r²SCAN run on F at the coherent twin boundary of a Σ3 (111)[1-10] symmetric tilt bicrystal of fcc Ir, taking the place of iridium atoms, 3.12 solute atoms per square nanometre finished: minimum F-Ir distance = 2.39 angstrom, Q_Bader of solute F = -0.67 e, GB expansion along the plane normal, referenced to the clean GB = -0.03 angstrom